Simulation summary

PBEsol gives HfMoP (P-62m) (at the lattice parameters of HfTiP) a density of electronic states g(E) within roughly 0.2 eV on either side of the Fermi level of 0.436 states/eV per atom.

r²SCAN predicts that CuPd3 (P6_3/mmc) has a density of electronic states g(E) within roughly 0.2 eV on either side of the Fermi level of 1.079 states/eV per atom.

PBEsol gives Si3C (P3m1) (at 15 GPa) a density of electronic states g(E) within roughly 0.2 eV on either side of the Fermi level of 0.349 states/eV per atom, a mean magnitude of the group velocity on the Fermi surface of 6.824 10⁵ m/s, an orientationally averaged unscreened plasma frequency of 6.313 eV, an ab-plane unscreened plasma frequency of 6.921 eV, an intraband plasma frequency ωp (E ∥ c) of 4.872 eV and a direction-averaged ρλ of 9.719 10⁻¹⁶ Ω m².

WC gives Ti3NbIr2 (Cmmm) a density of electronic states g(E) within roughly 0.2 eV on either side of the Fermi level of 0.549 states/eV per atom.

r2SCAN-L gives Ca2InGaN2 (P4mm) (at 3 GPa) a density of electronic states g(E) within roughly 0.2 eV on either side of the Fermi level of 0.138 states/eV per atom.

r²SCAN gives AsOSe (I4/mmm) a density of electronic states g(E) within roughly 0.2 eV on either side of the Fermi level of 0.086 states/eV per atom.

PBEsol gives Ga2AsSb (P4/nmm) (remark: doubtful) a density of electronic states g(E) within roughly 0.2 eV on either side of the Fermi level of 0.323 states/eV per atom.

HSE06 predicts that B4HfTa (P6/mmm) has a density of electronic states g(E) within roughly 0.2 eV on either side of the Fermi level of 0.176 states/eV per atom.

PBEsol predicts that Heusler Co2MnGa (Fm-3m) (+1.5% uniaxial strain along [111]) has a density of electronic states g(E) within roughly 0.2 eV on either side of the Fermi level of 0.569 states/eV per atom, a mean magnitude of the group velocity on the Fermi surface of 1.891 10⁵ m/s, a spin polarization P close to the Fermi level of 73.94 %, a maximum site-projected spin moment of 2.656 μ_B, a ΔE vs. the undeformed cell of 2.926 meV/atom and a uniaxial tensile stress (negative in compression) of 5.432 GPa. Experiment gives unstrained Co2MnGa (L21, Fm-3m) an ordered moment of 3 μB (for Mn).

LDA predicts that PtRh7 (Fm-3m) has a density of electronic states g(E) within roughly 0.2 eV on either side of the Fermi level of 1.444 states/eV per atom.

HSE12 gives CaGeZn (F-43m) (at the lattice parameters of CaZnSn) a density of electronic states g(E) within roughly 0.2 eV on either side of the Fermi level of 0.039 states/eV per atom.

HSE06 predicts that NiAgCu3 (Imm2) (+3% biaxial strain in the (001) plane, other dimensions held) has a density of electronic states g(E) within roughly 0.2 eV on either side of the Fermi level of 0.282 states/eV per atom, a ΔE vs. the undeformed cell of 18.26 meV/atom and a mean in-plane stress σ∥ (positive = tensile) of 6.996 GPa.

HSE06 predicts that As3B3GaP (P3m1) has a density of electronic states g(E) within roughly 0.2 eV on either side of the Fermi level of 0.059 states/eV per atom.

r2SCAN+SOC gives FeNSc3 (Pm-3m) a density of electronic states g(E) within roughly 0.2 eV on either side of the Fermi level of 0.683 states/eV per atom, a maximum site-projected spin moment of 2.797 μ_B and a max. abs. orbital moment on a single atom of 0.055 μ_B.

r²SCAN gives Fe2Pt3 (I4/mmm) (at the lattice parameters of Fe2Ni3) a density of electronic states g(E) within roughly 0.2 eV on either side of the Fermi level of 0.511 states/eV per atom, a spin polarization P close to the Fermi level of -6.37 % and a maximum site-projected spin moment of 2.821 μ_B.

PBEsol gives OTa6 (C2/m) (under 10 GPa) a density of electronic states g(E) within roughly 0.2 eV on either side of the Fermi level of 0.504 states/eV per atom.

r²SCAN gives Ca2Ni2Zn (Immm) (at the lattice parameters of Ca2MgNi2) a density of electronic states g(E) within roughly 0.2 eV on either side of the Fermi level of 0.508 states/eV per atom.

SOGGA predicts that AuCaPdZn (R3m) has a density of electronic states g(E) within roughly 0.2 eV on either side of the Fermi level of 0.362 states/eV per atom and a mean magnitude of the group velocity on the Fermi surface of 8.073 10⁵ m/s.

HISS predicts that MnTaZr2 (Immm) (at the lattice parameters of TaNb2Mn) has a density of electronic states g(E) within roughly 0.2 eV on either side of the Fermi level of 0.556 states/eV per atom and a mean magnitude of the group velocity on the Fermi surface of 4.460 10⁵ m/s.

vdW-DF3-opt2 predicts that AsPt5Y (P4/mmm) has a density of electronic states g(E) within roughly 0.2 eV on either side of the Fermi level of 0.283 states/eV per atom.

r²SCAN gives GaAl3As2Bi2 (P3m1) (on the lattice of GaAl3As2Sb2) a density of electronic states g(E) within roughly 0.2 eV on either side of the Fermi level of 0.035 states/eV per atom.

HSE06 predicts that Ga3V2 (C2/m) has a density of electronic states g(E) within roughly 0.2 eV on either side of the Fermi level of 0.241 states/eV per atom, a Voigt–Reuss–Hill shear modulus of 84.93 GPa, a Young's modulus (Voigt–Reuss–Hill average) of 211.5 GPa, a Poisson's ratio (Hill) of 0.245, a polycrystalline longitudinal sound velocity of 5.896 km/s and a vt (polycrystal) of 3.426 km/s.

LDA gives Al2BaIrRh (I-4m2) (at the lattice parameters of BaRhIrSn2) a density of electronic states g(E) within roughly 0.2 eV on either side of the Fermi level of 0.412 states/eV per atom.

HSE06 gives Mg2ScAu (F-43m) a density of electronic states g(E) within roughly 0.2 eV on either side of the Fermi level of 0.403 states/eV per atom, a mean magnitude of the group velocity on the Fermi surface of 4.871 10⁵ m/s, a Voigt–Reuss–Hill shear modulus of 38.35 GPa, a Young's modulus (Voigt–Reuss–Hill average) of 97.54 GPa, a second-order elastic constant C11 of 93.51 GPa and a second-order elastic constant C12 of 60.04 GPa.